formula  space group  theory  volume [A^3/atom]
tetragonal In1 Mg1 N1  P4/nmm  r2SCAN  18.1